Computed values

- Nb2RhS6 (C2/m, #12), freestanding sheet, 1L nanosheet: r²SCAN+SOC density of states within about 0.2 eV of the Fermi level 0.231 states/eV per atom
- SrMgPt2Si2 (P-3m1, #164), Vac(Si)⁰, 54-atom simulation cell: PBEsol density of states within about 0.4 eV of the Fermi level 0.401 states/eV per atom
- Rb3K2CuP2 (R-3m, #166): r2SCAN bulk modulus 21 GPa
- RbPd2F5 (Imma), neutral Rb vacancy, 32-atom cell: PBEsol density of states within about 0.4 eV of the Fermi level 0.533 states/eV per atom
- Mg4Ir2GeSi (P-6m2, #187), (11-20) surface, 10.5 Å thick film: r2SCAN mean distance to the nearest neighbour 2.582 Å, distance between the film's outermost nuclei 8.735 Å, shortest distance between two atoms 2.276 Å
- Pt5Ag3 (Cmmm), neutral Pt vacancy (site 3 of 3), 32-atom cell: BEEF-vdW density of states within about 0.4 eV of the Fermi level 0.818 states/eV per atom
- PbBi3Fe3TiO12 (P1, #1), Vac(O)⁰ (site 6 of 12), 40-atom simulation cell: PBEsol (remark: not the ground state) net spin moment of the cell 27.91 μB, largest spin moment on one atom 3.600 μB
- YAuSi (P63mc, #186), (11-20) surface, 10.6 Å thick film: optB88-vdW surface energy 1.61 J/m2